DFT results

At the r2SCAN+SOC level, Nb7B6S in C2 (middle pair) shows a near-Fermi-level density of states (DOS, window half-width ≈ 0.4 eV) of 0.366 states/eV per atom.

At the r2SCAN+D3(BJ) level, Ge substituting for Ta in Ba4Ta2O9 in P63/m (1 in 4) shows a theoretical widest gap in the density of states around E$_F$ of 4.151 eV and a theoretical gap between the highest occupied and lowest unoccupied levels of 0.000 eV.

At the HSEsol level, CaCdC$_4$N$_4$S$_4$ in C2 shows an average volume per atom of 19 Å³/atom.

At the hybrid DFT (HSE06) level, a nanosheet of Pb$_5$SnSe$_6$ in Amm2 (number of layers: 2) shows a theoretical energy band gap of 1.4 eV.

According to DFT (PBEsol), a neutral Se monovacancy (3-fold site) in a sheet of YHSe$_2$ (32 atoms per supercell) (remark: doubtful) has an EA of 4.4 eV.

According to DFT (PBEsol), Sn substituting for Al (14-fold site) in FeAl2 in Fd-3m (1 in 16) has a lattice parameter a of 10.89 Å, an average nearest-neighbor distance at the 14-coordinate dopant site of 2.861 Å and a lattice volume change on a per-atom basis of 2.232 %.

According to r2SCANh, Na replacing Ca in Ca$_2$FePbO$_6$ in P2$_1$/c (1 of 8 replaced) (remark: not the ground state) has a theoretical widest gap in the density of states around E$_F$ of 1.174 eV, a theoretical gap between the highest occupied and lowest unoccupied levels of 1.174 eV, a total spin moment m$_s$ of the cell of 15 μB and a largest atomic spin magnetic moment of 3.490 μB.

At the MACE-MPA-0 (machine-learned potential) level, Pt2NiAg in P4/mmm shows an enthalpy of formation of 0.0 eV/atom.